{"compound": "Li3Sc3Nb2C4", "space_group": "#166", "method": "DFT-r2SCAN", "density of states at the Fermi energy [per eV per atom]": 0.31}